First-principles data

## OH-terminated amorphous HfO2 (6.7 OH nm⁻²), intact adsorbed Zr(NMe2)4, at a coverage of 0.84/nm²
r2SCAN on r2SCAN+rVV10 geometries results
remark: one small patch, and a learned potential made the glass; at best metastable, as a reacted form is lower; a bond of the surface opens
adsorbate-induced vacuum level shift relative to the adsorbate-free surface: -0.22 eV

## α-cristobalite SiO2(101) with 4.9 single silanols per nm², adsorbed product of the step O-H* + Hf(MeCp)2Me(OMe) → O-Hf(MeCp)2Me* + MeOH, coverage 0.61 per nm²
r2SCAN on r2SCAN+rVV10 geometries results
remark: the product may have lower forms
adsorbate-induced vacuum level shift relative to the adsorbate-free surface: -0.64 eV

## clean (100) surface of silicon with p(2×2) ordering of buckled dimers, intact adsorbed Ta(NMe2)5, at a coverage of 0.85/nm²
r2SCAN on r2SCAN+rVV10 geometries results
remark: partly dissociated, with a bond stretched by over 18%; at best metastable, as a reacted form is lower
adsorbate-induced vacuum level shift relative to the adsorbate-free surface: -2.90 eV

## OH-terminated amorphous InGaZnO4 (6.9 OH nm⁻²), intact adsorbed ZrCl4, at a coverage of 0.86/nm²
r2SCAN on r2SCAN+rVV10 geometries results
remark: one small patch, and a learned potential made the glass; the surface is metastable, as it has a lower form; a bond of the surface opens
adsorbate-induced vacuum level shift relative to the adsorbate-free surface: 1.39 eV

## hydroxylated wurtzite ZnO(0001), with 5.6 bridging OH per nm², reacted SiCl4 (split into Cl3Si (on O) and Cl (on Zn)), coverage 0.92 per nm²
r2SCAN on r2SCAN+rVV10 geometries results
remark: the slab has an unscreened polarization field; other products may be lower
adsorbate-induced vacuum level shift relative to the adsorbate-free surface: 1.74 eV

## NH2/NH-terminated a-Si3N4 (4.3 NH2 nm⁻², 4.3 NH nm⁻²), reacted W(CO)6 (inserted into a surface Si-N bond), at a coverage of 0.86/nm²
r2SCAN on r2SCAN+rVV10 geometries results
remark: one small patch, and a learned potential made the glass; the surface is metastable, as it has a lower form; other products may be lower
adsorbate-induced vacuum level shift relative to the adsorbate-free surface: 1.74 eV

## bare α-Al2O3(0001), reacted GeCl4 (split into Cl3Ge (on Al and O) and Cl (on Al)), coverage 0.73 per nm²
r2SCAN on r2SCAN+rVV10 geometries results
remark: other products may be lower
adsorbate-induced vacuum level shift relative to the adsorbate-free surface: 0.71 eV

## bare, unpassivated (101) surface of the anatase polymorph of TiO2, adsorbed product of the step MoO2Cl2 → MoO2Cl* + Cl*, at a coverage of 0.86/nm²
r2SCAN on r2SCAN+rVV10 geometries results
remark: the product may have lower forms
adsorbate-induced vacuum level shift relative to the adsorbate-free surface: 0.49 eV